Simulation summary

clean W(110), surface W atom (bonded to 10 W, and to 3 C of the adsorbate; 0.1 Å above the adsorbate-free surface's top heavy atom) beside intact adsorbed pyridine, at a coverage of 0.88/nm²; RPBE ΔSCF on r²SCAN+rVV10 geometries (remark: its lab check passed, but had no case like this); binding energy E_b of the tungsten 4f7/2 level with respect to the Fermi energy after calibration to one experimental line: 31.24 eV; W 4f7/2 core-level shift with respect to the substrate line: -0.15 eV